DFT results

formula; space group; case; functional; remark; result
rhombohedral Al4Ni2PtW; R3m; +2.25% uniaxial deformation along [11-20]; DFT (LDA); -; density of states within about 0.2 eV of the Fermi energy 0.564 states/eV per atom
Ga2Al2N3P; R3m; +1% biaxial strain in the (0001) plane; DFT-PBEsol; -; "density of states within about 0.2 eV of the Fermi energy 0.098 states/eV per atom; elastic strain energy 1.715 meV atom⁻¹; ⟨σ_∥⟩ (tension positive) 2.386 GPa"
monoclinic PdPt2Se5Te; Cm; -; DFT-r2SCAN; doubtful: it relaxed to a cell whose proportions differ from the given one's by over 8%; "density of states within about 0.2 eV of the Fermi energy 0.250 states/eV per atom; shear modulus (VRH average) 23.91 GPa; modulus of elasticity (Hill average) 59.66 GPa; ν_VRH 0.247; aggregate compressional wave velocity V_P 2.892 km/s; transverse acoustic velocity v_T in polycrystalline form 1.675 km/s"
hexagonal CoGeZr; P63/mmc; -; DFT-PBEsol; -; density of states within about 0.2 eV of the Fermi energy 0.880 states/eV per atom
cubic In2Rh; Fm-3m; -; DFT-HSE06; -; "density of states within about 0.2 eV of the Fermi energy 0.424 states/eV per atom; average electron speed at the Fermi level 10.55 10⁵ m/s; shear modulus (VRH average) 31.93 GPa; modulus of elasticity (Hill average) 86.99 GPa; elastic constant C11 148.7 GPa; elastic constant C12 83.72 GPa"
monoclinic CrPdTe4; P2/m; -; PBEsol+SOC; -; "density of states within about 0.2 eV of the Fermi energy 0.391 states/eV per atom; largest single-site spin moment (m_max) 2.919 μB; highest atom-resolved orbital moment m_L in absolute value 0.010 μB"
1T-S2W; P-3m1; -; LDA (VWN); -; "density of states within about 0.2 eV of the Fermi energy 0.398 states/eV per atom; average electron speed at the Fermi level 4.302 10⁵ m/s"
monoclinic Ag2AuSe2; C2/m; -; r2SCAN-L; -; density of states within about 0.2 eV of the Fermi energy 0.184 states/eV per atom
V2Sn; I4/mmm; -; DFT-HSE06; -; "density of states within about 0.2 eV of the Fermi energy 0.372 states/eV per atom; average electron speed at the Fermi level 5.405 10⁵ m/s"
cubic NbO3Sr; -; (111) biaxial strain, ε_∥ = +1.6%, ε_⊥ = 0; DFT-PBEsol; -; "density of states within about 0.2 eV of the Fermi energy 0.245 states/eV per atom; elastic strain energy 7.880 meV atom⁻¹; ⟨σ_∥⟩ (tension positive) 6.227 GPa"
tetragonal CuLa2Pd; P4/mmm; -; rSCAN; -; "density of states within about 0.2 eV of the Fermi energy 0.862 states/eV per atom; average electron speed at the Fermi level 4.463 10⁵ m/s"
trigonal Al2AsGa2N3; P3m1; -2.4% uniaxial deformation along [0001]; OFR2; -; "density of states within about 0.2 eV of the Fermi energy 0.089 states/eV per atom; elastic strain energy 5.616 meV atom⁻¹; uniaxial normal stress (compression negative) -5.295 GPa"
tetragonal Cs2F5NbORb; I4mm; (100) biaxial strain, ε_∥ = +2%, ε_⊥ = 0; DFT-PBEsol; -; "density of states within about 0.2 eV of the Fermi energy 0.551 states/eV per atom; elastic strain energy 2.525 meV atom⁻¹; ⟨σ_∥⟩ (tension positive) 1.291 GPa"
orthorhombic RhRu5; Cmmm; -; DFT (LDA); -; density of states within about 0.2 eV of the Fermi energy 1.051 states/eV per atom
cubic Br3HgNa; Pm-3m; -; DFT-PBEsol; -; density of states within about 0.2 eV of the Fermi energy 0.170 states/eV per atom
tetragonal AgIn2MnTe4; I-42m; -; HSE12s; -; "density of states within about 0.2 eV of the Fermi energy 0.300 states/eV per atom; spin polarization P close to the Fermi level -17.50 %; largest single-site spin moment (m_max) 4.712 μB"